Calculated properties

compound, symmetry, system, method, remark, result
"hydroxylated Al2O3(0001) of the α phase, with 5.1 terminal and 5.1 bridging OH groups per nm²", -, "reaction O-H* + Si2Cl6 → O-Si(SiCl3)Cl2* + HCl (first ligand exchange; SiCl3 = trichlorosilyl), cell area 1.37 nm²", r2SCAN+rVV10, -, "Hirshfeld partial charge of the reacting H at the TS 0.12 e; Hirshfeld partial charge of the reacting Si at the TS 0.31 e; Hirshfeld partial charge of the reacting Cl at the TS -0.21 e; highest occupied level of the slab relative to the vacuum level after the reaction and removal of any gaseous product -7.77 eV; slab ε_LUMO referenced to the vacuum level (after the step, any evolved gas removed) -2.08 eV"
"indium zinc oxide (amorphous, 2 In per 1 Zn)", -, "O atom (bonded to 3 In at 2.02 to 2.13 Å), non-defective cell, melt-quench realization 7", r²SCAN, such values missed their lab check; a learned potential made the glass, ¹⁷O quadrupole coupling constant (C_Q) 4.17 MHz; asymmetry parameter η of the electric field gradient tensor 0.78
Ru, P6₃/mmc, "F-S pair, with F off-centre on a vacant Ru site and S on the Ru site,, 96-site supercell, 3.62 Å apart, on lattice sites 3.79 Å apart, sharing no host neighbours, F beside 3 Ru", RPBE on rescaled r2SCAN geometries, "the same calculation in r2SCAN missed its lab check on indium's pairs in Cu and Ag; may include binding to the vacancy beside F; the interaction reaches far, so further shells and periodic images may matter", binding energy Eb (positive values indicate an attractive interaction) 0.232 eV
monoclinic hafnia, -, "silicon–fluorine defect pair (SiHf–FO), 0 charge state, spin-1/2, at the O site with 3 Hf neighbors at an average distance of 2.08 Å, near-C1 symmetry", DD-PBE0 on HSE06 geometries, -, sum of F atomic spin populations 0.05 electrons; sum of Hf atomic spin populations 0.04 electrons; sum of O atomic spin populations 0.32 electrons; sum of Si atomic spin populations 0.59 electrons
Ru substitutionals on Ti sites at the (113) TB in C54 TiSi2, -, "1.4 solute atoms nm⁻², cell setting with a shortest and c longest", r²SCAN, -, closest Ru-Si approach 2.39 Å; ruthenium solute charge by Bader partitioning -1.02 e; solute-induced expansion normal to the boundary (relative to the clean boundary) 0.00 Å
HfO2 (polar orthorhombic Pca2₁) doped with Y on 6.25% of the cation sublattice and charge-balanced by vacancies on 1.56% of O sites, -, "film orientation (111), biaxial strain -1%, one Hf30Y2O63 SQS, switching path: uniform, polar ↔ spacer layer swap", r²SCAN, the same calculation in r2SCAN+rVV10 missed its lab check; real films switch at far lower fields, "ideal coercive field from the steepest point of the switching energy profile, forward 14.1 MV/cm; theoretical intrinsic coercivity from the steepest slope of the polarization-reversal path, backward 11.4 MV/cm"
"indium gallium oxide (amorphous, 2 In per 1 Ga)", -, "O atom (bonded to 1 In and 2 Ga at 1.90 to 2.18 Å), non-defective cell, melt-quench realization 8", HSE06 on r2SCAN geometries, such values missed their lab check; a learned potential made the glass, ¹⁷O quadrupole coupling constant (C_Q) -3.92 MHz
V_O near the interfaces of a Hf0.5Zr0.5O2/SiO2 bilayer on Si(001), -, "2.2 Å into amorphous SiO2 from interface 4, the lower (001) face of Si against SiO2, site bonded to 2 Si", TASK, one site in one model; a nearby site is lower; a lower state of another sort isn't counted; the same calculation in HSE06 missed its lab check, defect effective U parameter centered on charge state +1 0.16 eV
gaseous LaCl3(py), -, name: trichloro(pyridine)lanthanum, G0W0@ωB97X-D3(BJ)//ωB97X-D3(BJ), not checked against measurements, "IE of occupied level 1, numbered from the top with degenerate levels merged 10.7 eV; IE of occupied level 2, numbered from the top with degenerate levels merged 11.0 eV; IE of occupied level 3, numbered from the top with degenerate levels merged 11.1 eV; IE of occupied level 4, numbered from the top with degenerate levels merged 11.5 eV; IE of occupied level 5, numbered from the top with degenerate levels merged 11.9 eV; IE of occupied level 6, numbered from the top with degenerate levels merged 12.3 eV"
"Y-doped ferroelectric orthorhombic HfO2 (Pca2_1) with 12.5% of the cations substituted, the dopants clustered on neighboring sites and charge-compensating vacancies on 3.12% of the O sites", -, "zero stress, Hf28Y4O62 supercell, homogeneous switching with the polar and spacer layers exchanging roles", LDA, the same calculation in r2SCAN+rVV10 missed its lab check; real films switch at far lower fields, "ideal coercive field from the steepest point of the switching energy profile, forward 9.1 MV/cm; theoretical intrinsic coercivity from the steepest slope of the polarization-reversal path, backward 3.1 MV/cm"
Mg5/Rh(111), -, adsorbed without reacting with the surface, GGA-PBEsol, the same calculation in r2SCAN+rVV10 missed its lab check, energy difference between heaped or upright and flat-lying structures (former minus latter) 1.30 eV
clean m-ZrO2(-111), -, "Cl atom (in ClOS; bonded to S, and to Zr of the surface) of reacted SOCl2 (split into ClOS (on O and Zr) and Cl (on Zr)), surface coverage 0.75 nm⁻²", r2SCAN+rVV10, other products may be lower, bond distance R(Cl–S) 2.38 Å; d(Cl–Zr_surf) 2.76 Å; height z (z = 0 at the top heavy atom of the adsorbate-free surface) 1.8 Å
layered hexagonal (held flat) ZnO with Na on 4.17% of the cation sites and B on 4.17% of the cation sites, -, "stress-free, one quasi-random Zn44Na2B2O48 cell", r²SCAN, not checked against measurements, total energy difference with respect to the wurtzite phase 130.6 meV per formula unit
centrosymmetric orthorhombic (Pbcn) Hf0.75Zr0.25O2 with Ti dopants on 3.12% of the metal sites, -, "zero external stress, random alloy modelled by one Hf23Zr8TiO64 SQS", r2SCAN+rVV10, not checked against measurements, shortest lattice parameter of the pseudocubic cell 4.914 Å; intermediate pseudocubic lattice constant 5.195 Å; longest pseudocubic lattice constant 5.699 Å
dimolybdenum carbide (Mo2C), "Pbcn, orthorhombic", "vacancy-assisted palladium migration, on the Mo site, paired with a V_Mo, axes a < c < b, rich limits from the pure elements or spontaneous vacancy formation, competing phases ignored", optB86b-vdW on r2SCAN geometries, the same calculation in r2SCAN missed its lab check; diffusion in real samples may be far faster, diffusion activation energy at the equilibrium vacancy concentration under Mo-rich conditions 5.19 eV; diffusion activation energy at the equilibrium vacancy concentration under C-rich conditions 4.91 eV
gallium vacancy near the interface of SiO2 with the two polar faces of GaN, -, "depth 5.9 Å in GaN, interface 1, Ga-polar (0001) surface of GaN facing SiO2, 4 N first neighbours, Fermi level at GaN VBM, relative to α-Ga", r²SCAN, one site in one model; not converged with the cell's size; an unsure charge correction; not checked against measurements, formation energy (q = -2) 9.47 eV; formation energy (q = -3) 11.09 eV
the gas-phase oxidative addition Mo(C6H6)(CO)2 + CH4 → MoH(C6H6)(CH3)(CO)2, -, -, PBE0-D3(BJ)//ωB97X-D3(BJ), "the same calculation in ωB97M-V missed its lab check on activation energies; part of the path wasn't followed, so the barrier may be higher", enthalpic barrier at 298 K from infinitely separated reactants along the singlet reaction path 28.5 kJ mol⁻¹
amorphous In-Ga-Zn oxide (In:Ga:Zn = 3:1:2), -, "O atom (bonded to 3 In and 1 Zn; 3.35 Å from the defect) at an O vacancy (charge 0; the missing O was bonded to 2 In, 1 Ga and 1 Zn; nearest metals In at 1.7 Å, Ga at 1.8 Å, In at 2.7 Å, Zn at 2.7 Å and Ga at 3.6 Å)", r²SCAN, not checked against measurements; a learned potential made the glass; with the core hole its sign may differ, "O 1s BE shift (initial state only) vs. mean O BE of the defect-free film -0.34 eV; initial-state contribution to the O 1s binding energy shift, referenced to the same atom with no defect present -0.26 eV"
gas-phase formation of Nb(OH)4F and HF from Nb(OH)3F2 and H2O by protonolysis, -, -, collision-limit rate theory on PBE0-D3(BJ)//ωB97X-D3(BJ), "the same calculation in ωB97M-V missed its lab check on rates; no saddle was found, and the real rate may be far lower", "upper limit to log₁₀ k at 100 °C (high-pressure limit, k in cm³ molecule⁻¹ s⁻¹) -15.2; upper limit to log₁₀ k at 200 °C (high-pressure limit, k in cm³ molecule⁻¹ s⁻¹) -14.0; upper limit to log₁₀ k at 300 °C (high-pressure limit, k in cm³ molecule⁻¹ s⁻¹) -13.3; upper limit to log₁₀ k at 400 °C (high-pressure limit, k in cm³ molecule⁻¹ s⁻¹) -12.7"
Si on Hf's site near the interface of monoclinic HfO2(001) on amorphous SiO2, -, "0.4 Å into the monoclinic HfO2 from interface 2, at a site bonded to 7 O, Fermi level at the VBM of monoclinic HfO2, against Si and hcp Hf", HISS, one site in one model; a hybrid's energy for a metal is a doubtful reference; not checked against measurements, formation energy (q = +2) -0.69 eV; formation energy (q = 0) 2.96 eV
W substituting for Ru at the coincidence interface of RuAl(110) with Ta-terminated WC-type TaN(0001), -, "one solute atom per 1.51 nm², matched at 6:10 surface cells, rotated by 24.7°, TaN strained by 1.6% and -0.5%", GGA-PBEsol, "the same calculation in r2SCAN missed its lab check; an idealized interface, with no sites tried inside the TaN; the conductor would break within itself first", "change in Griffith work of interfacial separation per solute atom (Rice-Wang, negative if embrittling), solute on the RuAl fracture surface -0.90 eV"
amorphous phase of In-Ga-Zn-O with 1:2:1 cation stoichiometry, -, "O atom (bonded to 1 In, 1 Ga and 1 Zn; 3.28 Å from the defect) at an O vacancy with one H 3.9 Å away (charge -1; as H on metal; the missing O was bonded to 1 In, 2 Ga and 1 Zn; the metals nearest to the vacant site are Ga at 1.8 Å, In at 2.0 Å, In at 2.2 Å, Zn at 2.5 Å and In at 3.2 Å)", r²SCAN, "not checked against measurements; a learned potential made the glass; the structure isn't a minimum in HSE06; metals trap two of the electrons, and in HSE06 such forms are almost never as stable as charge +1; without the cell's charged background, about 0.2 eV higher per unit of positive charge; with the core hole its sign may differ", "O 1s BE shift (initial state only) vs. mean O BE of the defect-free film 0.04 eV; initial-state contribution to the O 1s binding energy shift, referenced to the same atom with no defect present -0.12 eV"
elementary step CH3CHCH2* → CH2CHCH2* + H* on the Al/Cu-terminated θ-CuAl2(101) surface, -, -, harmonic transition-state theory on RPBE//rev-vdW-DF2, the surface itself rearranges, "log10 of the site-normalized backward rate constant in s⁻¹ at unit coverages, 300 °C 8.7"
[Cd(C6H5O2)(H2O)4]+ in aqueous media, -, "distorted octahedral, singlet, ligand bound by 1 phenolic O and 1 phenolic OH, protonated at coordinated phenolic O; ligand, in any protonation state: catecholate", B3LYP-D4/C-PCM with no outer waters, -, length of the O–H bond to the most positive H atom 0.972 Å; vibrational ZPE 506.1 kJ mol⁻¹; ligancy of Cd 6